Calculated properties

When KFeRhS3 (space group P21/m) is calculated with r2SCAN meta-GGA, the energy above the convex hull is 35 meV atom⁻¹, the cohesive energy E_c is 4.15 eV per atom and the density ρ is 3.94 g cm⁻³.
We ran r2SCAN meta-GGA on Sc5Sn3S (space group P63/mcm) and found that its Bader volume averaged over Sc sites is 12.5 Å^3, its Bader volume averaged over Sn sites is 37.0 Å^3 and its Bader volume averaged over S sites is 22.3 Å^3.
We ran r²SCAN+U shifted to the HSE06 gap on La2NiGeO6 (space group C2/m) and found that its refractive index at 589 nm for light polarized almost perpendicular to the bc plane is 2.11, its b-axis refractive index at 589 nm is 2.12 and its refractive index at 589 nm at 3° to the c axis is 2.16.
We ran r²SCAN+rVV10 on C8H10Br2 (space group C2/c) and found that its m*_DOS (electrons) is 5.5 m_0, its effective DOS N_c (T = 300 K) is 3.2e+20 cm^-3, its splitting between the lowest and second-lowest conduction bands is 0.01 eV, its hole effective mass is 4.8 m_0, its DOS effective mass m*_DOS (holes) is 6.6 m_0 and its valence band effective density of states N_v at room temperature is 4.2e+20 cm^-3.
We ran r²SCAN with spin–orbit coupling on C12H10Cl2N2 (space group P21/c) and found that its spin splitting ΔE_VB is 0.00 meV, its spin-splitting parameter α of the valence band is 0.00 eV Å, its conduction-electron spin splitting is 0.00 meV and its CB spin-splitting coefficient α is 0.00 eV Å.
When MnTi3V2(PO4)6 (space group R3) is calculated with r²SCAN+U, the saturation magnetization is 0.026 T.
We ran r2SCAN meta-GGA on SrV2O6 (space group C2/m) and found that its theoretical direct gap E_g^dir is 2.96 eV.
When Sc3Zn3N (space group Fd-3m) is calculated with r2SCAN meta-GGA, the Sc-site V_zz is -3.81 ×10²¹ V/m², the scandium electric field gradient (EFG) asymmetry parameter is 0.26, the magnitude of C_Q(Sc) is 20.3 MHz, the Sc NQR frequency ν_NQR (highest line) is 4.32 MHz, the N-site V_zz is -0.52 ×10²¹ V/m² and the nitrogen electric field gradient (EFG) asymmetry parameter is 0.00.
When CrZn5 (space group P-62m) is calculated with r2SCAN meta-GGA, the site-resolved magnetic moment (Cr) is 3.67 μ_B.
When C16H15BrN2O (space group P-1) is calculated with r²SCAN+rVV10, the splitting of the top two valence bands is 0.02 eV.
When MnPd4Au (space group Cmmm) is calculated with r2SCAN meta-GGA, the net spin moment is 0.00 μ_B/atom.
We ran HSE06 hybrid DFT on In2PuO6 (space group P42/mnm) and found that its theoretical direct gap E_g^dir is 2.48 eV.
When MnFe2Zn (space group P4/mmm) is calculated with r2SCAN meta-GGA, the Zn-site V_zz is -4.38 ×10²¹ V/m², the zinc electric field gradient (EFG) asymmetry parameter is 0.00, the magnitude of C_Q(Zn) is 12.9 MHz and the Zn NQR frequency ν_NQR (highest line) is 3.88 MHz.
We ran r2SCAN meta-GGA on Li2CrUSe4 (space group P2/m) and found that its V/N is 21.6 Å^3/atom.
We ran r2SCAN meta-GGA on PaZr4S8 (space group R-3m) and found that its enthalpy of formation is -1.89 eV per atom.
When Co2NiPtAl4 (space group R-3m) is calculated with r2SCAN meta-GGA, the ε_2^inter(3 eV) is 13 and the ε_2^inter(5 eV) is 8.4.
When K2UNpS6 (space group P21/c) is calculated with r²SCAN+rVV10, the valence band effective density of states N_v at room temperature is 2e+19 cm^-3, the separation of the two highest valence bands in the VBM spin channel is 0.00 eV and the energy separation between the spin-up and spin-down valence-band maxima is 0.42 eV.
We ran HSE06 hybrid DFT on UTiSe4 (space group P2/m) and found that its theoretical E_gap is 0.81 eV.
When CaZn2Ti8O19 (space group P1) is calculated with r²SCAN with spin–orbit coupling, the spin splitting ΔE_VB is 0.00 meV and the conduction-electron spin splitting is 0.00 meV.
When Li2BeF4 (space group R-3) is calculated with r2SCAN meta-GGA, the elastic stiffness constant C11 is 76.5 GPa, the elastic stiffness constant C12 is 45.1 GPa, the elastic stiffness constant C13 is 35.2 GPa, the elastic stiffness constant C33 is 104 GPa, the elastic stiffness constant C44 is 16.7 GPa and the elastic stiffness constant C14 is 0.6 GPa.
When SrPtGe2 (space group R-3m) is calculated with r2SCAN meta-GGA, the average QTAIM charge of Sr is 1.38 e, the average QTAIM charge of Pt is -1.15 e and the average QTAIM charge of Ge is -0.12 e.
We ran r²SCAN+rVV10 on C12H12Br6N6Re (space group P-1) and found that its theoretical direct gap E_g^dir is 1.97 eV and its theoretical SOC-corrected band gap is 1.75 eV.
We ran r²SCAN+U on NaCeTi2O6 (space group Pmn21) and found that its electron effective mass along the a axis is 0.66 m_0, its m_e* along b is 1.5 m_0 and its electron effective mass along [001] is 1.5 m_0.
When BaUTe6 (space group P21/c) is calculated with r²SCAN+rVV10, the first-neighbor distance r(Te–Te) is 2.86 Å, the minimum U–Te interatomic distance is 3.12 Å and the minimum Ba–Te interatomic distance is 3.51 Å.